DFT results

compound, case, functional, remark, vertical level above valence band (charge -1 to -2) [eV], vertical level below conduction band (charge -1 to -2) [eV]
amorphous HfSiO4, "Ti on Hf's site, mean over sites", hybrid DFT (HSE06), this method missed its lab check; a learned potential made the glass; only 3 of 6 sites gave a value; often inside a band, 6.51, -0.56